* Mn1 Ni2 Sb1 (P4/mmm): r²SCAN formation energy per atom -0.17 eV per atom
* Hg1 S1 Se3 Zn3 (Pm): PET-OMAD-S (machine-learned potential) formation energy per atom -0.56 eV per atom
* Ba2 Ge1 S2 Se2 (P21/m): GW (G0W0@HSE06) calculated E_g^dir 3.624 eV
* Ag1 Au1 C4 N4 (P2/c): PET-OMAD-S (machine-learned potential) (remark: doubtful: it relaxed to a cell whose proportions differ from the given one's by over 8%; without LO-TO splitting) highest Γ-point phonon frequency 2237 cm⁻¹
* As2 Fe1 Li4 (Immm): r²SCAN electronic DOS in a window of about ±0.2 eV centered on the Fermi energy 0.558 states/eV per atom, spin polarisation of the electronic states near the Fermi level -51.66 %, largest local magnetic moment (spin contribution) 3.188 Bohr magnetons, orbital part of the moment on the most strongly magnetic element 0.051 Bohr magnetons
* Ag1 Co4 Sn5 (P4/mmm): r²SCAN magnetization M 0.35 μB/atom
* GaAl3P2Sb2 (Amm2), -1% uniaxial strain along [001]: r²SCAN m_e* 0.19 mₑ
* LiZnAs (lithium zinc arsenide) (P63mc): PET-OMat-S (machine-learned potential) cell volume per atom 17.1 Å3/atom
* MoSnS2Se2 (C2/m), on the lattice of HfSnS2Se2: rVV10 incompressibility 20 GPa
* As4 Pd4 Zr3 (I-42m), at the lattice parameters of Zr3Pd4Sb4: HSE06 calculated E_g^dir 1.183 eV
* Fe3 O5 Sr2 (Immm): MACE-MPA-0 (machine-learned potential) incompressibility 94 GPa
* Mn1 O6 Sr2 W1 (P21/c), +2.4% equibiaxial strain in (100), other strain components zero: PBEsol+DMFT (remark: not the ground state) highest long-lived on-site d-electron moment in the paramagnetic (PM) phase 4.826 Bohr magnetons, max. instantaneous d moment 4.844 Bohr magnetons
* YRh2B2C (I4/mmm), at 5 GPa: TM cell volume per atom 11.9 Å3/atom
* Ti (titanium) (P6/mmm), +1% [0001] uniaxial strain, lateral dimensions fixed: TPSS (remark: doubtful: the average over energy may be far from the value at the Fermi level itself, and can even change the other way) electronic DOS in a window of about ±0.2 eV centered on the Fermi energy 0.974 states/eV per atom
* Ag3 Zn8 (C2/m): PET-OMat-S (machine-learned potential) formation energy per atom -0.03 eV per atom
* C6H12S2 (P-1), under an applied pressure of 1.5 GPa: rVV10 cell volume per atom 8.9 Å3/atom
* Ag3 Ga1 Sr1 (I4mm): MACE-MPA-0 (machine-learned potential) (remark: doubtful: it relaxed to a cell whose proportions differ from the given one's by over 8%) lowest q = 0 optical phonon frequency ν_opt (minus sign if imaginary) 39.64 cm⁻¹
* Cr1 In1 Pt2 (P4/mmm), biaxially strained by +1.2% in the (001) plane: WC magnetization M 0.00 μB/atom
* NpBr4 (neptunium(IV) bromide) (I41/amd): PBEsol+SOC largest local magnetic moment (spin contribution) 2.862 Bohr magnetons, max. abs. orbital moment on a single atom 3.589 Bohr magnetons
* MnPt7Si2 (I4/mmm): PET-OMat-S (machine-learned potential) G_VRH 74.12 GPa, polycrystalline Young's modulus (Hill) 197.8 GPa, single-crystal elastic constant C11 278.9 GPa, single-crystal elastic constant C12 167.9 GPa, single-crystal elastic constant C13 151.8 GPa, single-crystal elastic constant C33 285.8 GPa
* RuCo2Ni (Cm), +1.5% biaxial strain in the (010) plane: r²SCAN electronic DOS in a window of about ±0.2 eV centered on the Fermi energy 1.022 states/eV per atom, mean Fermi speed 2.829 10⁵ m/s, spin polarisation of the electronic states near the Fermi level -42.73 %, largest local magnetic moment (spin contribution) 1.962 Bohr magnetons
* LiTaO3 (lithium metatantalate) (Pnma), under an applied pressure of 6 GPa: HSE06 length of lattice vector a 5.041 Å, lattice parameter b 7.962 Å, lattice constant c 4.666 Å, ρ_calc 8.367 g/cc, avg. NN distance r_NN 1.882 Å, shortest bond length from O to its first coordination sphere 1.867 Å; vs experiment: LiTaO3 (R3c) at ambient pressure: density 7450 kg/m³ (single crystal, trigonal 3m)
* SnSe (stannous selenide), 2D sheet: WC electron affinity 3.52 eV
* pseudobrookite-type Sc2TiO5, biaxially strained by +1.6% in the (001) plane: rigid-ion Morse (force field) E_strain 7.410 meV per atom, half-trace of the in-plane stress tensor (compression negative) 5.654 GPa
* S3 Se5 Sn3 Zr1 (P3m1): r2SCAN+rVV10 harmonic mean of the directional hole effective masses 0.669 mₑ
* Cs2NaScCl6 (cesium sodium scandium chloride) (P4/mmm), ordering with P4/mmm symmetry, 67% of pairs unlike: MACE-MPA-0 (machine-learned potential) configurational energy (Fm-3m ordering taken as zero) 41.56 meV per atom
* Ta7Mo (P4/mmm), +2% biaxial strain in the (001) plane: EAM (force field) E_strain 10.21 meV per atom, half-trace of the in-plane stress tensor (compression negative) 4.626 GPa
* Au1 Ca1 Cu1 La1 (F-43m): PET-OMAD-S (machine-learned potential) lowest q = 0 optical phonon frequency ν_opt (minus sign if imaginary) 63.67 cm⁻¹
* Mg1 Pd4 Sb3 Sr2 (P-4m2), biaxially strained by +3.6% in the (100) plane: r²SCAN lattice constant c 11.21 Å, ρ_calc 6.919 g/cc, avg. NN distance r_NN 2.836 Å, shortest bond length from Pd to its first coordination sphere 2.683 Å, largest Pd–ligand distance in the first coordination shell 2.781 Å, out-of-plane strain ε_⊥ for the (100) orientation -2.925 %
* Al3 As5 B1 Ga1 (R3m), ordering with R3m symmetry, 7% of pairs unlike: PBEsol cell volume per atom 21.1 Å3/atom
* C2H9N4O4Bi (Cc): LDA (remark: doubtful: it includes the strain energy of another functional's geometry) formation energy per atom -0.84 eV per atom
* Ag1 Bi1 Ca1 (P63mc), under an applied pressure of 4 GPa: vdW-DF3-opt2 cell volume per atom 24.4 Å3/atom